crystal; symmetry; case; theory; remark; result
Pd2Si; P-62m, #189; freestanding nanowire (growth direction [0001], diameter 0.96 nm), 18 atoms per repeat, as Pd12Si6; RPBE on rescaled r2SCAN geometries; this method missed its lab check on elements' work functions; Φ 4.32 eV
W(110) (clean surface); -; inhibitor layer of 1-hexene (bound by BuCHCH2 → C6H11* + ½ H2), 1.48 nm² cell, 0.7 molecules per nm²; r2SCAN+rVV10; -; workfunction 4.12 eV
Ru(0001) (clean surface); -; inhibitor layer of isopropanol (bound by iPrOH → C3H7O* + ½ H2), 1.57 nm² cell, 0.6 molecules per nm²; r2SCAN+rVV10; -; workfunction 4.63 eV
MoSi2; I4/mmm, #139; freestanding (110) thin film (t = 1.13 nm), 5 atomic layers, with 5.6 H atoms/nm² adsorbed in an ordered layer on the top face; PBEsol on rescaled r2SCAN geometries; this method missed its lab check on elements' work functions; electron work function W, mean of the top and bottom sides 4.77 eV
surface-bound C2H5 on the Al-terminated (001) plane of theta-phase CuAl2; -; 1.46 nm² cell; rev-vdW-DF2; the surface itself rearranges; "work function at an adsorbate density of 10.3 nm⁻² 4.11 eV; mean Bader partial charge summed over each adsorbate, at 10.3 adsorbates per square nanometer -0.69 e"
CoSi2; Fm-3m, #225; freestanding (111) thin film (t = 1.23 nm), 12 atomic layers, both faces Si-terminated and cut 0.77 Å above the next Co layer, with 8.2 O atoms/nm² adsorbed in an ordered layer on the top face; RPBE on rescaled r2SCAN geometries; this method missed its lab check on elements' work functions; electron work function W, mean of the top and bottom sides 5.88 eV
Co; P63/mmc, #194; freestanding (0001) thin film (t = 0.2 nm), 1 atomic layer; RPBE on rescaled PBEsol geometries; this method missed its lab check on elements' work functions; Φ 4.79 eV
Al3Sc; Pm-3m; free-standing 0.61 nm thick (100) film, 3 atomic layers, both faces Al-terminated, with 6 O atoms/nm² adsorbed in an ordered layer on the top face; PBEsol on rescaled r2SCAN geometries; this method missed its lab check on elements' work functions; electron work function W, mean of the top and bottom sides 4.83 eV
pseudomorphic Pd on Al(110); -; 3 monolayers; r2SCAN+rVV10; -; "surface work function 4.80 eV; shortest adlayer–Al(substrate) interatomic distance, first adlayer 2.47 Å; magnitude of the topmost atomic layer's Hirshfeld magnetic moment per atom (spin only) 0.00 μ_B; d-band center of the topmost atomic layer (E_F = 0) -1.55 eV"
adlayer of atomic Ru on Ru/Si-terminated CsCl-type RuSi(110); -; 0.97 nm² cell; rev-vdW-DF2; "the surface itself rearranges; lies above a mixture of thinner and denser layers in rev-vdW-DF2; the program warned about an electronic state"; "work function at an adsorbate density of 10.3 nm⁻² 5.09 eV; mean Bader partial charge summed over each adsorbate, at 10.3 adsorbates per square nanometer -0.21 e"
TaN; P-6m2, #187; freestanding nanowire (growth direction [0001], diameter 0.87 nm), 16 atoms per repeat, as Ta8N8; PBEsol on rescaled r2SCAN geometries; this method missed its lab check on elements' work functions; Φ 4.44 eV
Cu; Fm-3m, #225; freestanding nanowire (growth direction [111], diameter 0.48 nm), 10 atoms per repeat; PBEsol on rescaled r2SCAN geometries; "this method missed its lab check on elements' work functions; partly reconstructed from the ideal cut; may not be converged in k-points"; Φ 4.37 eV
CH3CH(CH2)CH3 adlayer on Al-terminated Al3Ti(110); -; 1.4 nm² cell; rev-vdW-DF2; lies above a mixture of thinner and denser layers in rev-vdW-DF2; "work function at an adsorbate density of 1.4 nm⁻² 4.31 eV; mean Bader partial charge summed over each adsorbate, at 1.4 adsorbates per square nanometer -0.70 e; work function at an adsorbate density of 2.1 nm⁻² 4.27 eV; mean Bader partial charge summed over each adsorbate, at 2.1 adsorbates per square nanometer -0.70 e"
pseudomorphic Mo/Au(100); -; 1 monolayer; r2SCAN+rVV10; -; "surface work function 4.98 eV; shortest adlayer–Au(substrate) interatomic distance, first adlayer 2.79 Å; Bader atomic charge averaged over the first layer 0.43 e; magnitude of the topmost atomic layer's Hirshfeld magnetic moment per atom (spin only) 0.26 μ_B; d-band center of the topmost atomic layer (E_F = 0) -0.22 eV"
Ir(111), with a quarter layer of O in fcc hollows (2×2), after adsorbing 3.9 Cl per nm²; -; 1.02 nm² cell; r2SCAN+rVV10; this method missed its lab check on level shifts; "electron work function 6.64 eV; work function change upon surface modification 0.88 eV"
CH-covered Si-terminated C54-TiSi2(111); -; 1.36 nm² cell; rev-vdW-DF2; the surface itself rearranges; "work function at an adsorbate density of 11.7 nm⁻² 4.04 eV; mean Bader partial charge summed over each adsorbate, at 11.7 adsorbates per square nanometer -1.76 e"